Simulation summary

Formula  System  Theory  Remark  Log10 of the rate of crossing the barrier in s⁻¹ (from the gas at 1 Torr, per free site, 100 °C)  Log10 of the rate of crossing the barrier in s⁻¹ (from the gas at 1 Torr, per free site, 200 °C)  Log10 of the rate of crossing the barrier in s⁻¹ (from the gas at 1 Torr, per free site, 300 °C)  Log10 of the rate of crossing the barrier in s⁻¹ (from the gas at 1 Torr, per free site, 400 °C)  Log10 of the rate constant of crossing the barrier in s⁻¹ (from the adsorbed state, 100 °C)  Log10 of the rate constant of crossing the barrier in s⁻¹ (from the adsorbed state, 200 °C)
α-cristobalite SiO2(101) at a hydroxyl coverage of 4.9 nm⁻² (one OH per silanol Si)  reaction OH* + NH3 → NH2* + H2O (surface group's replacement), slab area 1.63 nm² per cell  transition-state theory on HSE06-D3(BJ)//r²SCAN+rVV10 with a ωB97M-V cluster correction  not checked against measurements; a higher saddle may lie on the way  -14.0  -10.7  -8.6  -7.1  -12.7  -7.7